Calculations on an O atom (bonded to 2 In and 2 Ga at 1.86 to 2.50 Å) in a-InGaZnO4 (cooling rate 270 K/ps) (pristine structure from quench run 2) with HSE06 on r²SCAN geometries (remark: such values missed their lab check; a learned potential made the glass) yield a C_Q(¹⁷O) of 3.73 MHz.

Calculations on arsenic replacing nitrogen (AsN) in β-Si3N4 (P6_3/m, No. 176) (charge -1, spin 1/2, on the N site with 3 Si at a mean 1.74 Å, about C1 symmetry, nucleus: Si with 4 N at 1.70 to 1.73 Å, 4.75 Å from the atom with the most spin) with PBEsol on HSE06 geometries (remark: this charge is never the stable one; the isotropic part lacks core polarization) yield an isotropic hyperfine constant a(²⁹Si) of -83.4 MHz and a ²⁹Si anisotropic HFCC A_aniso (A∥ = A_iso + 2A_aniso) of -3.37 MHz.

With PBEsol ΔSCF on r²SCAN+rVV10 geometries, we obtain for a surface W atom (bonded to H and 10 W, and to N and Zr of the adsorbate; level with the adsorbate-free surface's top heavy atom) beside reacted Zr(NMe2)4 (split into C8H23N4Zr (on W) and H (on W)) on bare (110)-oriented tungsten surface (adsorbate coverage of 0.88 per nm²) (remark: its lab check passed, but had no case like this; other products may be lower) a W 4f7/2 core-level binding energy relative to E_F (calibrated against one experimental peak) of 31.30 eV and a W 4f7/2 binding energy shift relative to the substrate peak of -0.09 eV.

With transition-state theory on rev-vdW-DF2//r²SCAN+rVV10, we obtain for tetrakis(tert-butoxo)hafnium adsorbed on a full inhibitor layer of acetic acid (bound by AcOH + OH* → C2H3O2* + H2O; 6.7 per nm²), less one molecule per cell, on a-HfO2 (6.7 OH/nm²) (A = 1.19 nm², P = 10 Pa) (remark: not checked against measurements; crowded by its periodic images; one patch of a glass that a learned potential made; with estimated vibrations) a log₁₀ of the equilibrium fractional surface coverage of the undissociated molecule at 250 °C, reactions excluded of -10.1.

With r²SCAN+rVV10//PBE0-D3(BJ), we obtain for the gas-phase reaction Rh(hfac)(CO)2 → Rh(hfac)(CO) + CO (hfac: hexafluoroacetylacetonate) (remark: not checked against measurements) a 298 K enthalpy of reaction of 244.8 kJ/mol.

Calculations on a CH3NC adsorbate on γ-phase TiAl(110) with Al termination with rev-vdW-DF2 (remark: this method missed its lab check) yield a ΔE_f (vs. CH4(g), NH3(g), H2(g)) of 1.84 eV.

Calculations on an O atom (bonded to 2 In and 1 Ga at 1.85 to 2.14 Å) in amorphous In-Ga-Zn oxide (In:Ga:Zn = 2:1:3) (defect-free, quenched sample 2) with LAK on r²SCAN geometries (remark: such values missed their lab check; a learned potential made the glass) yield a C_Q(¹⁷O) of 4.18 MHz.

Calculations on SiH3Cl adsorbed on Si(100)-2×1:Cl, with a single Cl on every dimer atom (A = 1.18 nm², P = 10 Pa) with transition-state theory on rev-vdW-DF2//r²SCAN+rVV10 (remark: not checked against measurements) yield a log₁₀ of the equilibrium fractional surface coverage of the undissociated molecule at 250 °C, reactions excluded of -9.5.